Computed values

| Formula | Space group | System | Method | Workfunction [eV] |
|---|---|---|---|---|
| MgHf2S4 | C2/m | (001) surface, 16.4 Å film | HSE | 5.1 |